Calculated properties

Within optB88-vdW//rev-vdW-DF2, Ni(iPr-amd)2 adsorbed on Ni/Si-terminated NiSi(111) precovered with 7.8 Ni per nm² (1.54 nm² cell, iPr-amd: N,N'-diisopropylacetamidinate) (remark: the same calculation in rev-vdW-DF2 missed its lab check on clean surfaces; the surface itself rearranges; close to its periodic image, so may depend on the cell's size; it binds differently on the clean surface) is found to have a change in adsorption energy from the clean surface (positive if weaker) of -0.75 eV.